First-principles data

[DFT-HSE06] Ca2 O5 Te1 (C2/c), (1 0 0) slab, Ca-terminated, with 2 O beneath, from the bulk band edges: ionization potential = 5.2 eV
[r2SCAN+rVV10] As4 Ba4 Hf1 (P42/nmc), (1 0 0) slab, terminated by Ba (out of BaAs), with As (out of BaAs) and Ba2HfAs2 beneath, from the bulk band edges: ionization potential = 3.0 eV